At the PBEsol level, TaNaCs2TeSe3 in No. 8 shows an isotropic aggregate VP of 2.118 km/s, a polycrystalline transverse sound velocity of 1.102 km/s and a Debye characteristic temperature from elastic data of 111.4 K.
According to r2SCAN, RuMn5 in No. 65 (remark: doubtful: it relaxed to a cell whose proportions differ from the given one's by over 8%) has an isotropic aggregate VP of 5.109 km/s, a polycrystalline transverse sound velocity of 3.060 km/s and a Debye characteristic temperature from elastic data of 423.0 K.
At the PBEsol level, CrFe2Rh in I4/mmm (remark: doubtful) shows an isotropic aggregate VP of 5.469 km/s, a polycrystalline transverse sound velocity of 3.488 km/s and a Debye characteristic temperature from elastic data of 501.2 K.
According to PBEsol, Cu2FeBr4 in I-42m has an isotropic aggregate VP of 2.752 km/s, a polycrystalline transverse sound velocity of 1.455 km/s and a Debye characteristic temperature from elastic data of 167.3 K.
At the PBEsol level, Al3P2As in No. 12 shows an isotropic aggregate VP of 6.763 km/s, a polycrystalline transverse sound velocity of 3.778 km/s and a Debye characteristic temperature from elastic data of 447.8 K.
At the r2SCAN level, Cd3ZnRu2Ti6 in No. 107 shows an isotropic aggregate VP of 5.237 km/s, a polycrystalline transverse sound velocity of 2.681 km/s and a Debye characteristic temperature from elastic data of 350.5 K.
According to PBEsol, Ir2FeMn in No. 119 (remark: doubtful) has an isotropic aggregate VP of 5.572 km/s, a polycrystalline transverse sound velocity of 3.268 km/s and a Debye characteristic temperature from elastic data of 465.2 K.
At the LDA level, Al3BAs2P2 in No. 42 shows an isotropic aggregate VP of 7.116 km/s, a polycrystalline transverse sound velocity of 4.129 km/s and a Debye characteristic temperature from elastic data of 514.9 K.
At the LDA level, Ca8SnGeP2 in I4/mmm shows an isotropic aggregate VP of 5.218 km/s, a polycrystalline transverse sound velocity of 2.966 km/s and a Debye characteristic temperature from elastic data of 322.0 K.
At the MACE-MPA-0 (machine-learned potential) level, Cu4PdHf in No. 216 shows an isotropic aggregate VP of 4.741 km/s, a polycrystalline transverse sound velocity of 2.462 km/s and a Debye characteristic temperature from elastic data of 343.1 K.
At the SevenNet-0 (machine-learned potential) level, Ba3MgO in Pm-3m shows an isotropic aggregate VP of 3.493 km/s, a polycrystalline transverse sound velocity of 1.694 km/s and a Debye characteristic temperature from elastic data of 171.7 K.
At the HSE06 level, Rh2TiHfBa2P4 in No. 21 shows an isotropic aggregate VP of 4.303 km/s, a polycrystalline transverse sound velocity of 2.167 km/s and a Debye characteristic temperature from elastic data of 261.2 K.
At the HSE06 level, Zr8RhNi3 in No. 89 shows an isotropic aggregate VP of 4.370 km/s, a polycrystalline transverse sound velocity of 1.267 km/s and a Debye characteristic temperature from elastic data of 162.4 K.
At the MACE-MPA-0 (machine-learned potential) level, cubic perovskite BaSiO3 in Pm-3m shows an isotropic aggregate VP of 7.101 km/s, a polycrystalline transverse sound velocity of 4.021 km/s and a Debye characteristic temperature from elastic data of 592.2 K.
At the PET-OMat-S (machine-learned potential) level, In3Ca in No. 221 shows an isotropic aggregate VP of 3.273 km/s, a polycrystalline transverse sound velocity of 1.835 km/s and a Debye characteristic temperature from elastic data of 203.8 K.
According to PBEsol, Hf2SnGeO8 in C222 has an isotropic aggregate VP of 5.878 km/s, a polycrystalline transverse sound velocity of 2.677 km/s and a Debye characteristic temperature from elastic data of 381.3 K.